{"formula": "Ba5Bi2O10", "sg": "Cc", "case": "electrons", "xc": "HSE06 + SOC", "Seebeck coefficient α for a doping density of 1e+18/cm³ at 600 K [μV/K]": -519, "Seebeck coefficient α for a doping density of 1e+19/cm³ at 600 K [μV/K]": -322, "Seebeck coefficient α for a doping density of 1e+20/cm³ at 600 K [μV/K]": -140, "Seebeck coefficient α for a doping density of 1e+21/cm³ at 600 K [μV/K]": -18}